{"compound": "Rb3Ce3PuS8", "space_group": "R-3m", "method": "r²SCAN+rVV10", "μ_Ce [μB]": 0.81, "μ_Pu [μB]": 4.48}
{"compound": "C12H24Cl4CuN6O8S2", "space_group": "P-1", "method": "r²SCAN+rVV10", "μ_Cu [μB]": 0.66}
{"compound": "Sr6GaRu2O12", "space_group": "C2/m", "method": "DFT-r2SCAN", "μ_Ru [μB]": 1.32}
{"compound": "VPt12In3", "space_group": "P4/mmm", "method": "DFT-r2SCAN", "μ_V [μB]": 1.29}
{"compound": "C6H12CaMnO12", "space_group": "C2/c", "method": "r²SCAN+U+rVV10", "μ_Mn [μB]": 4.26}
{"compound": "Cs4PuF7", "space_group": "C2/m", "method": "r²SCAN+U", "μ_Pu [μB]": 4.35}
{"compound": "CoNi2", "space_group": "C2/c", "method": "DFT-r2SCAN", "μ_Co [μB]": 2.03}
{"compound": "Ni2Ti3V(PO4)6", "space_group": "P1", "method": "r²SCAN+U", "μ_V [μB]": -1.51}
{"compound": "FeCoPd4", "space_group": "C2/m", "method": "DFT-r2SCAN", "μ_Fe [μB]": 3.44, "μ_Co [μB]": 2.25}
{"compound": "K2MnPu2Se6", "space_group": "C2/m", "method": "r²SCAN+rVV10", "μ_Mn [μB]": 4.29, "μ_Pu [μB]": 4.34}
{"compound": "La5Rh3Al2", "space_group": "I213", "method": "DFT-r2SCAN", "μ_Rh [μB]": 0.04}
{"compound": "FePd3Pt2", "space_group": "Cmmm", "method": "DFT-r2SCAN", "μ_Fe [μB]": 3.58, "μ_Pt [μB]": 0.36}
{"compound": "Sc5Ga2Sb", "space_group": "I4/mcm", "method": "DFT-r2SCAN", "μ_Sb [μB]": -0.04}
{"compound": "C4H6CuO5", "space_group": "Pmn21", "method": "r²SCAN+rVV10", "μ_Cu [μB]": 0.69}
{"compound": "Li4MnSnW2O12", "space_group": "P1", "method": "r²SCAN+U", "μ_Mn [μB]": 2.53}
{"compound": "Li3AmTe3", "space_group": "R-3", "method": "r²SCAN+rVV10", "μ_Am [μB]": 6.24, "μ_Te [μB]": -0.10}